{"formula": "Ta2W3(001) surface", "sg": "No. 123", "case": "8.0 Å thick layer", "xc": "r²SCAN", "work function φ [eV]": 4.07}
{"formula": "RhBi2(010) surface", "sg": "No. 14", "case": "13.6 Å thick layer", "xc": "PBEsol", "work function φ [eV]": 4.25}
{"formula": "AlB2P2As(100) surface", "sg": "No. 119", "case": "5.2 Å thick layer", "xc": "PBEsol+D3(BJ)", "remark": "doubtful: the cell's symmetry or starting geometry may have kept it from a lower structure", "work function φ [eV]": 5.21}
{"formula": "CaPdBi(100) surface", "sg": "No. 62", "case": "3.7 Å thick layer", "xc": "HSE06", "remark": "doubtful", "work function φ [eV]": 3.43}
{"formula": "SiC(010) surface", "sg": "No. 38", "case": "15.7 Å thick layer", "xc": "vdW-DF3-opt2", "work function φ [eV]": 4.52, "measured": "SiC (hexagonal (listed as wurtzite), P63mc): work function 4.4 eV"}
{"formula": "YGeBi(001) surface", "sg": "No. 63", "case": "8.3 Å thick layer", "xc": "r2SCAN+rVV10+SOC", "work function φ [eV]": 3.75}
{"formula": "FePtPdNi(11-20) surface", "sg": "No. 160", "case": "5.3 Å thick layer", "xc": "r²SCAN", "work function φ [eV]": 4.56}
{"formula": "Au6Ag5Sn(010) surface", "sg": "No. 12", "case": "13.1 Å thick layer", "xc": "EV93", "work function φ [eV]": 3.84}
{"formula": "HfTi2Te6", "sg": "P-31m", "case": "sheet, 2 layers", "xc": "rev-vdW-DF2", "remark": "doubtful", "work function φ [eV]": 4.95}
{"formula": "BaSr3Sb2O(100) surface", "sg": "No. 107", "case": "12.4 Å thick layer", "xc": "PBEsol", "work function φ [eV]": 2.83}
{"formula": "TiRu2Ge", "case": "(110)-oriented slab, approx. thickness 8 Å, Si instead of the outermost Ge", "xc": "r²SCAN", "work function φ [eV]": 4.37}
{"formula": "BaAg2Sb2(110) surface", "sg": "No. 129", "case": "7.2 Å thick layer", "xc": "r²SCAN", "work function φ [eV]": 4.09}
{"formula": "Hf4CuZn3(110) surface", "sg": "No. 123", "case": "9.1 Å thick layer", "xc": "BEEF-vdW", "work function φ [eV]": 4.34}
{"formula": "Sc3Se", "case": "(001)-oriented slab, approx. thickness 8 Å, Al instead of the outermost Sc", "xc": "mBEEF", "work function φ [eV]": 4.20}
{"formula": "Ta2Ru(001) surface", "sg": "No. 139", "case": "9.7 Å thick layer", "xc": "HSE06", "work function φ [eV]": 4.25}
{"formula": "Rb2HgGeSe4(001) surface", "sg": "No. 121", "case": "13.8 Å thick layer", "xc": "r²SCAN", "work function φ [eV]": 5.40}
{"formula": "SrIr2Si2(100) surface", "sg": "No. 129", "case": "4.1 Å thick layer", "xc": "SCAN+rVV10", "work function φ [eV]": 3.69}
{"formula": "HfNbSn(001) surface", "sg": "No. 139", "case": "15.2 Å thick layer", "xc": "r2SCAN+SOC", "work function φ [eV]": 3.75}
{"formula": "MgTi5(11-20) surface", "sg": "No. 187", "case": "7.3 Å thick layer", "xc": "r2SCAN+rVV10", "work function φ [eV]": 3.45}
{"formula": "Au5CuSn6(10-10) surface", "sg": "No. 162", "case": "19.3 Å thick layer", "xc": "PBEsol", "work function φ [eV]": 4.52}
{"formula": "Sc4Au3In(11-20) surface", "sg": "No. 166", "case": "9.6 Å thick layer", "xc": "r²SCAN", "work function φ [eV]": 3.81}
{"formula": "Sc2Au3In", "sg": "P-3m1", "case": "(10-10) surface, 8.2 Å film", "xc": "HSE06", "work function φ [eV]": 3.89}
{"formula": "Ta4VGe3(101) surface", "sg": "No. 140", "case": "11.1 Å thick layer", "xc": "HISS", "work function φ [eV]": 4.27}
{"formula": "TaNb9", "sg": "P4/mmm", "case": "(101) surface, 6.4 Å film", "xc": "r2SCAN+D3(BJ)", "work function φ [eV]": 3.59}
{"formula": "ScZrZn3", "case": "(010) film, about 13 Å thick (on the ordered crystal's own axes)", "xc": "PBEsol+SOC", "work function φ [eV]": 3.10}
{"formula": "AgAl(100) surface", "sg": "No. 123", "case": "7.1 Å thick layer", "xc": "r²SCAN", "work function φ [eV]": 3.85}
{"formula": "Mg2Zn3Al2", "case": "(010)-oriented slab, ca. 10 Å thick, in the ordered crystal's own setting, outermost Mg sites occupied by Cd", "xc": "HISS", "work function φ [eV]": 4.44}
{"formula": "BaSrPdAg(110) surface", "sg": "No. 216", "case": "16.2 Å thick layer", "xc": "r²SCAN", "work function φ [eV]": 2.16}
{"formula": "Nb2V2C3(001) surface", "sg": "No. 12", "case": "14.9 Å thick layer", "xc": "HSE06", "work function φ [eV]": 3.63}
{"formula": "LaRuIn4(001) surface", "sg": "No. 51", "case": "22.2 Å thick layer", "xc": "PBEsol", "work function φ [eV]": 3.41}
{"formula": "Sc2CoAs(010) surface", "sg": "No. 38", "case": "10.7 Å thick layer", "xc": "PBEsol", "work function φ [eV]": 3.67}
{"formula": "Ti2PtNiAl2(11-20) surface", "sg": "No. 187", "case": "6.5 Å thick layer", "xc": "r²SCAN", "work function φ [eV]": 4.75}